Simulation summary

compound  space group  case  method  result
NbS2Se2W  P3m1  -  r²SCAN+rVV10  N(E) within ~0.2 eV of EF 0.448 states/eV per atom
O3SnZn  R32  -2.4% biaxial strain in the (0001) plane  GGA-PBE  lattice constant a 5.218 Å; c lattice constant 14.72 Å; density 6.663 g/cm³; mean NN distance 2.034 Å; minimum distance from Zn to its nearest neighbors 2.022 Å; first-shell Zn bond distance (max.) 2.022 Å